Formula; Space group; System; observed; Theory; Remark; Result
nitronium nitrate (N2O5); P63/mmc; at 1 GPa; -; DD-RSH-CAM; -; calculated lowest direct band-gap energy E_dir 6.153 eV
4H-ZnS; P63mc; +1% biaxial strain in the (11-20) plane; unstrained ZnS (4H, P63mc): band gap 3.85 eV; evGW@r2SCAN; -; "calculated lowest direct band-gap energy E_dir 3.865 eV; median ħω of optical transitions 8.121 eV"
C8H18N2O4; C2/m; at 1.5 GPa; -; HSE06+D3(BJ); -; calculated lowest direct band-gap energy E_dir 6.888 eV
C18H10S4; P-1, #2; -; -; GW (G₀W₀@r2SCAN); -; calculated lowest direct band-gap energy E_dir 2.334 eV
modified spinel O4SiZn2; -; (100) biaxial strain, ε_∥ = -3.6%, ε_⊥ = 0; unstrained O4SiZn2 (willemite, R-3): band gap 5.4 eV; GGA-PBEsol; -; calculated lowest direct band-gap energy E_dir 2.735 eV
CdCuNaS2; P3m1, #156; under an applied pressure of 1.5 GPa; -; DSH; -; calculated lowest direct band-gap energy E_dir 1.992 eV
Mg4SSe6TeZn4; Cm, #8; -; -; HSE; -; calculated lowest direct band-gap energy E_dir 2.354 eV
Li6TaBiO8; Fmm2; -3% uniaxial strain along [010]; -; HSE; -; "calculated lowest direct band-gap energy E_dir 3.953 eV; total energy per atom referenced to zero strain 4.260 meV atom⁻¹; uniaxial tensile stress (negative in compression) -4.779 GPa"
Mo3Se4Te2; P3m1, #156; under an applied pressure of 2 GPa; -; GW (G₀W₀@r2SCAN); -; calculated lowest direct band-gap energy E_dir 1.255 eV
As2CaGeO8; C2/m, #12; -; -; HSE; -; calculated lowest direct band-gap energy E_dir 4.844 eV
F2O; I4_1/amd, #141; under an applied pressure of 0.5 GPa; -; B3LYP; -; calculated lowest direct band-gap energy E_dir 5.611 eV
Cd2MgTe4Zn; Pmm2, #25; -; -; B3LYP; -; calculated lowest direct band-gap energy E_dir 2.283 eV
AsCaMgPSr; Cmc2_1, #36; +2.4% (100) biaxial strain; -; HSE; -; "calculated lowest direct band-gap energy E_dir 2.043 eV; total energy per atom referenced to zero strain 7.677 meV atom⁻¹; average of the two in-plane principal stresses (tension taken as positive) 1.997 GPa"
Cd2Hg3S2Se3; Cm, #8; -3.6% (100) biaxial strain; -; HSE; -; calculated lowest direct band-gap energy E_dir 0.573 eV
GaNCl; C2/m; -; -; MVS; -; calculated lowest direct band-gap energy E_dir 3.476 eV
BaBe2F8Na2; R-3m, #166; cell parameters taken from Na2SrBe2F8; -; PBE0; -; calculated lowest direct band-gap energy E_dir 10.16 eV
Ga2O6SnZn; R3, #146; -; -; HSE; -; calculated lowest direct band-gap energy E_dir 3.804 eV
C7H5P; Pc, #7; under uniaxial strain of +1% in the [010] direction; -; r2SCAN0; doubtful: the cell may not be fully relaxed; calculated lowest direct band-gap energy E_dir 5.051 eV
SrO2; Pnma; +1.5% biaxial strain in the (010) plane, other dimensions held; -; HSE; -; calculated lowest direct band-gap energy E_dir 4.758 eV
Al5As6Ga; Pmm2, #25; -; -; HSE06@PBE; -; calculated lowest direct band-gap energy E_dir 2.068 eV
Ag2Cl6Te; R-3, #148; (11-20) biaxial strain, ε_∥ = +1%, ε_⊥ = 0; -; LC-ωPBE; -; calculated lowest direct band-gap energy E_dir 8.120 eV
Al2GeSe; I-42d; -; -; HSE; -; "calculated lowest direct band-gap energy E_dir 2.031 eV; hole effective mass m_h* harmonically averaged over directions 0.511 mₑ"
Ga3AlP2SbAs; P1; at 2 GPa; -; ωB97X; -; calculated lowest direct band-gap energy E_dir 5.319 eV
BaCF; C2/m; +1.5% shear strain between [100] and [010]; -; N12; -; calculated lowest direct band-gap energy E_dir 3.650 eV